| crystal | symmetry | system | functional | calculated band gap [eV] |
|---|---|---|---|---|
| Fe2Pd3Ni | C2/m | (100) surface, 11.8 Å film | PBEsol | 0.00 |